DFT results

According to transition-state theory on r2SCAN+rVV10 (no better than guessing on published processes), the initial uptake of MoO2Cl2 after the inhibitor trichloro(propyl)silane (100 Pa; a layer with a one-molecule gap in each cell wherever it stays) on uncovered Mo(110) vs. NH2/NH-terminated amorphous Si3N4 (4.3 and 4.3 per nm² respectively) (p_precursor = 10 Pa) (remark: this method missed its lab check on sticking probabilities; first steps on ideal surfaces, not a film's selectivity; one patch of a glass that a learned potential made; the slab has a lower form; this approach missed its lab check on selectivity; uptake on Mo(110) may be too high; uptake on Si3N4 is rough) has an orders of magnitude by which uptake on Mo(110) is faster than on Si3N4 at 250 °C of 8.2 and an orders of magnitude by which uptake on Mo(110) is faster than on Si3N4 at 400 °C of 7.3.